Task: estimate the RPBE on r²SCAN geometries result for iron impurity atoms dissolved in NbSi₂ (space group P6₂22, hexagonal) (rich limits set by the pure elements or spontaneous vacancies, ignoring other compounds) (remark: the same calculation in r2SCAN missed its lab check; this route is in doubt).
Answer: equilibrium Ea for Nb-vacancy-assisted diffusion from the ground-state site, Nb-rich 9.17 eV and equilibrium Ea for Nb-vacancy-assisted diffusion from the ground-state site, Si-rich 6.33 eV